First-principles data

At the ωB97M-V/SMD//B3LYP-D4 with no outer waters level, aqueous [CdCl(OH)(H2O)3] (distorted trigonal bipyramidal, singlet) shows a Wiberg bond index (WBI) between Cd and Cl of 0.28, a Cd–OH Wiberg bond index of 0.26, a smallest Wiberg bond order among the Cd–OH2 bonds of 0.07 and a largest Cd–O(water) Wiberg bond index of 0.08.